| formula | space group | method | result |
|---|---|---|---|
| Al3C4Mo | R-3m | PBEsol | lowest optical phonon frequency at Γ (imaginary shown as negative) 103.7 cm-1 |
| Al3As4PSb2 | Imm2 | MACE-MPA-0 (machine-learned potential) | lowest optical phonon frequency at Γ (imaginary shown as negative) -46.97 cm-1 |
| IrRuY | Imma | PET-MAD-S 1.6 (machine-learned potential) | lowest optical phonon frequency at Γ (imaginary shown as negative) 59.62 cm-1 |
| CoCu3Ti3Al | C222 | EAM (force field) | lowest optical phonon frequency at Γ (imaginary shown as negative) 70.57 cm-1 |
| AsGa4PSb2 | Amm2 | PBEsol | lowest optical phonon frequency at Γ (imaginary shown as negative) 42.90 cm-1; reflectance at 589 nm 41.18 %; refractive index at 589 nm 4.204; extinction coefficient κ (λ = 589 nm) 1.228; refractive index at 193 nm 0.897; extinction coefficient κ (λ = 193 nm) 2.474 |
| C2H3P | Cmc21 | HSE06+D3 | lowest optical phonon frequency at Γ (imaginary shown as negative) 44.86 cm-1 |
| MgN4Zr3 | Pm-3m | PET-OMat-S (machine-learned potential) | lowest optical phonon frequency at Γ (imaginary shown as negative) 186.9 cm-1 |
| ordered Hg0.5Cd0.5S | R3m | PBEsol | lowest optical phonon frequency at Γ (imaginary shown as negative) 30.31 cm-1 |